Computed values

formula  symmetry  case  theory  remark  result
Σ13 (510)[001] symmetric tilt grain boundary in C11b WSi2  -  -  PBEsol + Landauer transport  the same calculation in r2SCAN missed its lab check on pure metals' clean boundaries; sensitive to the cell, as the crystal has few channels  specific resistance 7.59 fΩ m²; mean electron reflection probability 50.7 %; Landauer conductance per unit cross-sectional area 0.06685 ×10¹⁵ S/m²
tetragonal P42/nmc Hf$_{0.5}$Zr$_{0.5}$O$_{2}$ co-doped with Ga on 3.12% of cation sites and F on 1.56% of anion sites  -  unstressed, disorder represented by a single Zr$_{16}$Hf$_{15}$GaO$_{63}$F quasirandom cell  HSE06 on r2SCAN+rVV10 geometries  not checked against measurements  highest occupied energy level vs. that of the polar Pca2_1 polymorph, aligned on the anions -0.15 eV; anion-aligned conduction band edge, with the polar Pca21 phase's conduction band edge as zero 0.17 eV
a-SiO$_{2}$ with an OH site density of 4.1 sites/nm²  -  reaction [C4H11O2Si]* + Ru(tmm)(CO)3 → [C4H11O2Si]Ru(tmm)(CO)2* + CO (Ru(tmm)(CO)3 = tricarbonyl(trimethylenemethane)ruthenium) at a full inhibitor layer of butyltrihydroxysilane (bound by Si(nBu)(OH)3 + H* → SiC4H11O2* + H2O; 2.8 per nm²), less one molecule per cell,, simulation cell cross-section 1.45 nm²  r2SCAN+rVV10  not checked against measurements; from a constrained structure, not a true saddle; one patch of a glass that a learned potential made; the slab has a lower form  E$_{TS}$ relative to the separated reactants 1.19 eV; transition-state energy relative to the adsorbed state 1.85 eV
a-InGaZnO (In:Ga:Zn = 2:1:1)  -  O atom (neighbours Ga at 1.91 Å (which has 5 O), In at 2.06 Å (5 O), In at 2.09 Å (5 O)), defect-free, melt-quenched sample 1, broadened by 1 eV, energy scale aligned to the experimental peak of ZnO  r2SCAN with half a core hole  such values missed their lab check; a learned potential made the glass  onset energy of the oxygen K-edge NEXAFS spectrum at the 0.25 Mb level 531.75 eV; absorption-weighted mean photon energy ⟨E⟩ at the O K edge from 528 to 548 eV 538.94 eV; O K-edge XAS peak position (1st of 4 peaks) 534.6 eV; position of the 2nd of 4 oxygen K-edge absorption peaks 536.8 eV; photon energy at the 3rd of 4 O K-edge absorption maxima 542.0 eV; O K-edge XANES peak energy (peak 4 of 4) 546.1 eV
HfO$_{2}$ in the polar orthorhombic Pca2_1 structure with Al replacing 6.25% of the cations and O vacancies on 1.56% (compensating) and 3.12% (uncompensated) of the O sites  -  zero stress, single Hf$_{30}$Al$_{2}$O$_{61}$ SQS, single domain, axis 1 ∥ long axis, axis 3 ∥ P (fluorite reference)  HSE06  not checked against measurements  piezoelectric strain constant d$_{33}$ -1.6 pm/V; piezoelectric strain constant d$_{31}$ -2.7 pm/V; piezoelectric strain constant d$_{32}$ -1.0 pm/V; piezoelectric strain constant d$_{15}$ -2.8 pm/V; piezoelectric strain constant d$_{24}$ 9.4 pm/V; d33,f (clamped film, along c) -2.64 pm/V
GaInO$_{4}$Zn  P2/m, monoclinic  hafnium–vacancy defect pair (Hf$_{\mathrm{In}}$–V$_{\mathrm{Ga}}$), Ga and Zn ordered in rows, charge -2, on the In site with 6 O at 2.15 to 2.21 Å, atom: O with 1 Hf at 1.97 Å and 2 In at 2.12 to 2.15 Å, 2.0 Å from the defect  r2SCAN  -  O Bader charge q (ground state) -1.24 e; defect-induced change in the Bader charge on oxygen 0.06 e
Li-for-W substitution in amorphous W$_{2}$N  -  site-averaged  r2SCAN  not checked against measurements; a learned potential made the glass; some hops differ from the host atom's; sites were chosen for an easy hop of the host's atom  binding energy to a neighboring W vacancy (positive = attractive) 0.12 eV; excess activation energy of vacancy-mediated hopping over W's own (hop barrier difference less vacancy binding) -1.71 eV
loss of one H atom from adsorbed Si$_{2}$H$_{6}$ to the Ru(0001) surface, leaving SiH$_{3}$SiH$_{2}$* and H*, at an oxygen precoverage of 5.9 atoms per nm²  -  cell cross-section 1.02 nm^2  harmonic transition-state theory on r2SCAN+rVV10//rev-vdW-DF2  the same calculation in rev-vdW-DF2 missed its lab check on clean surfaces' barriers; an adsorbate has partly split  log10(k$_{rev}$/s⁻¹) at 300 °C, per site at unit coverages 12.7
gaseous PtOCl  -  name: chlorooxoplatinum  ωB97M-V//ωB97X-D3(BJ)  -  weight of Pt-centered 6s orbitals in the relaxed anion's excess-electron orbital 45 %; weight of Pt-centered 5d orbitals in the relaxed anion's excess-electron orbital 40 %; weight of O-centered 2p orbitals in the relaxed anion's excess-electron orbital 13 %; RMS orbital radius of the additional electron in the relaxed negative ion 1.5 angstrom
clean W(110) surface  -  HfCl4 adsorbed on a full inhibitor layer of N,N-dimethylaniline (bound by PhNMe2 → C8H10N* + ½ H2; 2.0 per nm²), simulation cell cross-section 1.48 nm²  transition-state theory on optB88-vdW//r2SCAN+rVV10  not checked against measurements; with estimated vibrations  Arrhenius activation energy E$_{a}$,des for desorption of the intact molecule, T = 250 °C 0.92 eV; log10 of the rate coefficient for molecular desorption in s⁻¹ at 150 °C 7.3; log10 of the rate coefficient for molecular desorption in s⁻¹ at 250 °C 9.4; log10 of the rate coefficient for molecular desorption in s⁻¹ at 350 °C 10.9
adsorbed H$_{2}$ + adsorbed Br → adsorbed HBr + adsorbed H over Mo(110)  -  -  optB88-vdW//rev-vdW-DF2  not checked against measurements  reaction energy at infinite separation of the adsorbed species 1.57 eV
β-Si3N4  P63/m  B on N's site, 2c (on the threefold axis) N site, neutral, B relaxed off the site, 1e20 defects/cm³, averaged over directions  r2SCAN + T-matrix and Boltzmann transport  this method missed its lab check; this method makes the pure crystal's conductivity far too high; a defect's relative effect may be much too large  relative reduction in κ$_{ph}$ (300 K) 35 %
(001)-oriented anatase TiO$_{2}$/SnO$_{2}$ superlattice  -  period: 1 + 1 cation planes, stress: zero, space group: I$\bar{4}$m2  HSE06 on r2SCAN+rVV10 geometries  not checked against measurements  theoretical E$_{gap}$ 3.99 eV
a-InGaO (In:Ga = 1:5)  -  In atom (bonded to 5 O and 1 H; to 6 O without the defect; 1.98 Å from the defect) at an O vacancy holding one H (charge +1; as H on metal; the missing O was bonded to 1 In and 3 Ga; nearest metals Ga at 2.0 Å, In at 2.3 Å, Ga at 2.4 Å, Ga at 2.9 Å and In at 3.6 Å)  r2SCAN  such values missed their lab check, which had only other elements; a learned potential made the glass  C_Q (e²qQ/h) of ¹¹⁵In 139 MHz; EFG asymmetry parameter η 0.63
gas-phase reaction Ru(EtCp)2 + Si(NH2)4 → Ru(NHSi(NH2)3)(EtCp) + EtCpH  -  second reactant: a molecular model of an amino group; surface modeled: silicon nitride; EtCpH: 1-ethylcyclopentadiene  ωB97M-V//ωB97X-D3(BJ)  another of the model's groups binds in the highest saddle, which may lie too low  κ$_{Eckart}$ (highest TS, 100 °C) 1; κ$_{Eckart}$ (highest TS, 200 °C) 1; κ$_{Eckart}$ (highest TS, 300 °C) 1; κ$_{Eckart}$ (highest TS, 400 °C) 1
gaseous MoCpBr2  -  name: dibromo(cyclopentadienyl)molybdenum  ωB97M-V//ωB97X-D3(BJ)  -  multiplicity of the electronic ground state 4
reaction RhCp(CO)2(g) + 15/2 H2(g) → Rh(s) + 2 CO(g) + 5 CH4(g)  -  -  r2SCAN+rVV10//rev-vdW-DF2  this method missed its lab check, putting depositions too far uphill  E$_{elec}$(products) − E$_{elec}$(reactants) -5.30 eV; Gibbs free energy of reaction at 200 °C and 1 bar partial pressure of each gas -3.74 eV; Gibbs free energy of reaction at 300 °C and 1 bar partial pressure of each gas -3.64 eV; Gibbs free energy of reaction at 400 °C and 1 bar partial pressure of each gas -3.51 eV
polar orthorhombic (Pca21) Hf$_{0.5}$Zr$_{0.5}$O$_{2}$  -  coherent with the (001) plane of the polar phase at -1% biaxial strain, in its own most stable orientation, one SQS supercell (Hf$_{16}$Zr$_{16}$O$_{64}$)  LDA  not checked against measurements  theoretical E$_{gap}$ 4.06 eV
GaN(0001) with H background coverage around the reaction site  -  reaction OH* + H* → O* + H2(g) (elimination from an adsorbed fragment; the group's H leaves with the other site's H) at two neighbouring top atoms (Ga-OH and Ga-H), 3/4 ML H, 1.05 nm² supercell  HSE06-D3(BJ)//r2SCAN+rVV10  not checked against measurements; the surface rearranged as it relaxed  forward reaction barrier, E$_{a}$,fwd 1.55 eV; reverse activation barrier measured from the adsorbed final state 0.28 eV
amorphous In-Ga-Zn oxide (In:Ga:Zn = 1:2:1)  -  Ga atom (bonded to 4 O; 3.19 Å from the defect) at an O vacancy (charge 0; the missing O was bonded to 1 In, 2 Ga and 1 Zn; nearest metals Ga at 1.6 Å, In at 1.6 Å, Zn at 1.9 Å, Ga at 3.2 Å and Ga at 3.2 Å)  r2SCAN  not checked against measurements; a learned potential made the glass; includes a lasting rearrangement of the glass; with the core hole its sign may differ  initial-state Ga 1s core-level binding energy shift relative to the Ga average in the defect-free film 0.03 eV; initial-state contribution to the Ga 1s binding energy shift, referenced to the same atom with no defect present 0.23 eV
amorphous Ga-Zn oxide (Ga:Zn = 1:1)  -  H atom (neighbours Zn at 1.65 Å (which has 3 O), Zn at 1.73 Å (3 O); nearest O at 2.50 and 2.78 Å) at an O vacancy holding one H (charge 0; as H on metal; the missing O was bonded to 1 Ga and 3 Zn; nearest metals Zn at 1.7 Å, Zn at 2.0 Å, Ga at 2.2 Å, Zn at 2.3 Å and Ga at 3.3 Å)  HSE06 on r2SCAN geometries  a learned potential made the glass; this form is never the stable one in HSE06  N$_{s}$↑ − N$_{s}$↓ in the atom's PAW sphere 0.002 electrons
pair of neutral Ar and I atoms in vacuum  -  lab energies for Ar on stationary I, classical scattering off the repulsive wall of the lowest electronic state found  scalar-relativistic r2SCAN  not checked against measurements  S$_{n}$ at 131 eV 238 eV Å²; S$_{n}$ at 394 eV 418 eV Å²; S$_{n}$ at 1315 eV 687 eV Å²; S$_{n}$ at 3944 eV 996 eV Å²
TiSi(210) surface reaction CH$_{3}$NH$_{2}$* → CH$_{2}$NH$_{2}$* + H* (Si-terminated slab, cell edges b < c < a)  -  -  r2SCAN+rVV10//rev-vdW-DF2  not checked against measurements  reaction energy at infinite separation of the adsorbed species 0.63 eV
BiPd  P6$_{3}$/mmc, hexagonal  (0001) single crystal, transport along [11$\bar{2}$0], fully diffuse surface scattering (p = 0)  r2SCAN + a Boltzmann size-effect model  not checked against measurements; its bulk resistivity comes from a calculation that missed its lab check  thin-film resistivity at 295 K and 5 nm thickness 22.3 μΩ·cm; thin-film resistivity at 295 K and 10 nm thickness 16.6 μΩ·cm; thin-film resistivity at 295 K and 20 nm thickness 13.4 μΩ·cm